Simulation summary

Compound & Space group & Theory & V/N [Å^3/atom] \\
\hline
Ag4Se3S & Pm & r2SCAN-L & 22 \\
BaAg2Ge3 & P6/mmm & optB88-vdW & 23 \\